First-principles data

With r²SCAN on HSE06 geometries, we obtain for a nitrogen atom occupying an oxygen lattice site paired with a fluorine atom occupying an oxygen lattice site in monoclinic hafnium dioxide (charge +1, spin 1/2, on the O site with 3 Hf at a mean 2.08 Å and the O site with 3 Hf at a mean 2.08 Å, about C1 symmetry, nucleus: O with 3 Hf at 2.03 to 2.15 Å, 2.72 Å from the atom with the most spin) (remark: this charge is never the stable one) a ¹⁷O quadrupole coupling constant of 0.89 MHz and an integrated spin magnetization in the atom's Voronoi volume of 0.049 electrons.

Calculations on copper at an interstitial site paired with a nitrogen atom occupying an oxygen lattice site in low quartz (silicon dioxide) (charge +2, spin 1, about C1 symmetry, nucleus: O with 2 Si at 1.63 to 1.67 Å, 3.46 Å from the atom with the most spin) with PBEsol on HSE06 geometries (remark: the sign means little, as η is near 1) yield a ¹⁷O quadrupole coupling constant of -4.42 MHz.